Simulation summary

formula & space group & case & method & remark & result \\
\hline
2-atom Cu cluster on bare hexagonal La2O3(0001) & - & most favorable adsorption geometry found, cluster unreacted with the surface & r2SCAN+rVV10 & this method missed its lab check & binding energy per atom against isolated adatoms (positive if bound) 0.84 eV; energy to detach one atom as an isolated adatom 1.69 eV; energy per atom relative to the bulk metal 1.89 eV; binding energy per atom against free atoms (positive if bound) 2.24 eV \\
clean Ru(0001) surface & - & reaction Ru(EtCp)2 → C14H17Ru* + H* (by C-H scission; Ru(EtCp)2 = bis(ethylcyclopentadienyl)ruthenium) at a full inhibitor layer of ethanol (bound by EtOH → C2H5O* + ½ H2; 5.7 per nm²), simulation cell cross-section 1.57 nm² & rev-vdW-DF2//r2SCAN+rVV10 & not checked against measurements; the inhibitors move aside, over an unknown barrier & transition-state energy (relative to the separated reactants) 1.09 eV; activation barrier (from the adsorbed state) 1.65 eV; shift of the transition-state energy by the inhibitor (inhibited less uninhibited surface, each at its best site) 2.93 eV; reaction energy (from the separated reactants to the adsorbed products) 0.24 eV \\
rutile TiO2 & - & (110) film at 0% biaxial strain, space group P42/mnm, the ideal rutile cell's axes a ≤ b & PBEsol on r2SCAN+rVV10 geometries & not checked against measurements & mean Born effective charge of Ti along a 6.29 e; mean Born effective charge of Ti along b 6.29 e; mean Born effective charge of Ti along c 7.65 e; mean Born effective charge of O along a -3.14 e; mean Born effective charge of O along b -3.14 e; mean Born effective charge of O along c -3.83 e \\
the reaction Rh(C2H4)(acac)* → Rh(C2H4)* + acac* on Rh(111) & - & acac: acetylacetonate & rev-vdW-DF2 & - & Rh-O distance in the transition state (breaking bond) 3.04 Å; magnitude of the transition state's imaginary frequency (rigid slab) 74 cm-1; net Bader charge on the adsorbate in the transition state -0.62 e; zero-point correction to the forward barrier -0.01 eV \\
Si-I & - & complex of fluorine in an interstitial position and substitutional platinum (Fᵢ–Pt_Si), net charge 0, electron spin 1/2, roughly Cs local symmetry & HSE06 & sensitive to the k-mesh & net spin on all the F atoms 0.00 electrons; net spin on all the Pt atoms 0.20 electrons; net spin on all the Si atoms 0.79 electrons \\
2H-WSe₂ & - & complex of hydrogen in an interstitial position and phosphorus substituting for selenium (Hᵢ–P_Se), 2H polytype, at the measured lattice, charge 0, atom: P with 1 H at 1.41 Å, 3 W at 2.38 Å and 1 Se at 3.05 Å, part of the defect & r²SCAN & - & Bader charge of P (ground state) 0.02 e \\
wurtzite GaN & P6₃mc & germanium substituting for gallium (Ge_Ga), most favourable atomic arrangement for each defect charge & HSE06 & not checked against measurements & lowest principal value of the elastic dipole (positive if it expands the crystal) (charge +1, Fermi level at the valence band top) -2.6 eV; middle principal value of the elastic dipole (positive if it expands the crystal) (charge +1, Fermi level at the valence band top) -0.2 eV; highest principal value of the elastic dipole (positive if it expands the crystal) (charge +1, Fermi level at the valence band top) -0.2 eV \\
C₂H₆* → C₂H₅* + H* on Al/Ir-terminated IrAl(110) & - & - & rev-vdW-DF2 & not checked against measurements & reaction energy (each species adsorbed separately) -0.08 eV \\